Relaxed structures from a DFT study of Be on B's site next to N on B's site in BN (P63/mmc); at the measured lattice

They can include metastable forms, forms that only their symmetry keeps from distorting, and reference structures, such as a clean host or a free molecule. Many lattices were held, and may come from another functional. Learned potentials proposed many of the starting structures, and made any amorphous part.

A supercell with the defect (82 B, 1 Be and 85 N atoms, net moment 1 μB), relaxed in HSE06:
168
Lattice="-8.764 6.5056 -6.661 -8.764 6.5056 6.661 8.764 6.5056 -6.661" pbc="T T T"
N 0.021 11.515 -11.657
B -1.271 12.306 -11.658
N -1.224 13.756 -11.656
B -6.257 9.404 -8.333
B -3.754 9.403 -8.344
B -1.251 9.403 -8.338
B 1.254 9.403 -8.327
B 3.759 9.402 -8.323
N -5.006 10.126 -8.332
N -2.501 10.126 -8.342
N 0.003 10.126 -8.338
N 2.507 10.126 -8.33
B -5.005 11.571 -8.335
B -2.502 11.572 -8.341
B 0.002 11.572 -8.33
N -6.258 12.294 -8.328
N -3.753 12.294 -8.331
N -1.249 12.294 -8.332
B -6.257 13.739 -8.329
B -3.753 13.739 -8.332
B -1.249 13.74 -8.33
N -5.005 14.463 -8.326
N -2.501 14.462 -8.329
B -5.005 15.908 -8.329
N -6.257 16.631 -8.322
N -6.244 5.077 -4.997
N -3.751 5.077 -4.996
N -1.252 5.079 -4.995
N 1.249 5.082 -4.996
N 3.754 5.085 -4.996
N 6.259 5.177 -4.998
B -7.494 5.773 -4.996
B -4.99 5.805 -4.996
B -2.497 5.802 -4.995
B 0.003 5.802 -4.995
B 2.51 5.803 -4.996
B 5.006 5.833 -4.997
N -7.512 7.218 -4.995
N -5.002 7.243 -4.996
N -2.502 7.247 -4.995
N 0 7.249 -4.995
N 2.505 7.256 -4.996
N 5.003 7.281 -4.996
B -8.753 7.97 -4.995
B -6.257 7.953 -4.995
B -3.75 7.97 -4.996
B -1.249 7.97 -4.995
B 1.254 7.972 -4.996
B 3.755 7.99 -4.996
B 6.269 7.973 -4.995
N -8.752 9.414 -4.995
N -6.255 9.4 -4.995
N -3.754 9.414 -4.995
N -1.252 9.416 -4.995
N 1.251 9.418 -4.995
N 3.759 9.435 -4.995
B -10.007 10.14 -4.996
B -7.501 10.129 -4.996
B -5.006 10.132 -4.995
B -2.502 10.137 -4.995
B 0 10.139 -4.995
B 2.503 10.144 -4.995
N -10.004 11.587 -4.996
N -7.497 11.574 -4.996
N -5.007 11.582 -4.995
N -2.506 11.583 -4.995
N -0.004 11.583 -4.995
B -8.747 12.286 -4.997
B -6.255 12.305 -4.996
B -3.755 12.303 -4.995
B -1.254 12.306 -4.995
N -8.732 13.731 -4.997
N -6.257 13.763 -4.995
N -3.758 13.751 -4.995
N -1.258 13.751 -4.995
B -9.956 14.476 -4.996
B -7.511 14.464 -4.996
B -5.002 14.474 -4.995
B -2.505 14.474 -4.995
N -9.856 15.924 -4.996
N -7.512 15.942 -4.996
N -5.015 15.92 -4.995
N -8.717 16.622 -5.001
B -6.243 16.661 -4.996
B -2.501 2.897 -1.663
B 0.003 2.898 -1.666
N -3.753 3.62 -1.664
N -1.25 3.62 -1.664
N 1.255 3.62 -1.667
B -6.257 5.067 -1.663
B -3.753 5.066 -1.661
B -1.25 5.066 -1.664
B 1.255 5.066 -1.669
N -7.509 5.789 -1.669
N -5.005 5.788 -1.664
N -2.502 5.788 -1.662
N 0.002 5.788 -1.664
B -7.509 7.236 -1.663
B -5.005 7.235 -1.658
B -2.503 7.235 -1.657
B 0.002 7.234 -1.664
N -8.761 7.957 -1.666
N -6.257 7.957 -1.663
N -3.754 7.957 -1.659
N -1.249 7.957 -1.657
N 1.254 7.957 -1.66
B -11.265 9.402 -1.668
B -8.761 9.403 -1.664
B -6.257 9.404 -1.658
B -1.251 9.403 -1.653
B 1.254 9.403 -1.664
N -12.517 10.125 -1.666
N -10.013 10.125 -1.666
N -7.509 10.126 -1.663
N -5.006 10.126 -1.659
N 0.003 10.126 -1.653
B -15.021 11.572 -1.667
B -12.517 11.571 -1.669
B -10.014 11.571 -1.666
B -7.509 11.571 -1.661
B -5.005 11.571 -1.656
B 0.002 11.572 -1.661
N -13.769 12.294 -1.667
N -11.266 12.294 -1.668
N -8.762 12.294 -1.666
N -6.258 12.294 -1.663
N -3.753 12.294 -1.66
N -1.249 12.294 -1.659
B -13.769 13.741 -1.672
B -11.267 13.741 -1.673
B -8.762 13.74 -1.667
B -6.257 13.739 -1.662
B -3.753 13.739 -1.659
B -1.249 13.74 -1.661
N -15.021 14.463 -1.667
N -12.518 14.462 -1.671
N -10.014 14.463 -1.673
N -7.51 14.463 -1.67
N -5.005 14.463 -1.665
N -2.501 14.462 -1.662
B -3.754 9.403 -1.647
N -2.501 10.126 -1.649
B -2.502 11.572 -1.65
N -2.492 2.916 1.666
B -3.745 3.646 1.666
N -6.265 5.078 1.666
N -3.742 5.092 1.666
B -7.515 5.802 1.666
B -5.01 5.797 1.666
B -2.487 5.826 1.665
N -7.522 7.244 1.666
N -5.021 7.228 1.666
N -2.474 7.278 1.666
B -8.769 7.969 1.666
B -6.267 7.968 1.666
B -3.776 7.972 1.666
N -11.275 9.414 1.666
N -8.777 9.415 1.666
N -6.287 9.412 1.666
N -3.826 9.371 1.666
B -12.519 10.139 1.666
B -10.021 10.139 1.666
B -7.524 10.138 1.666
B -5.021 10.124 1.666
Be -2.5 10.153 1.665
N -7.509 5.789 5
B -7.509 7.236 4.994
N -8.761 7.957 4.997
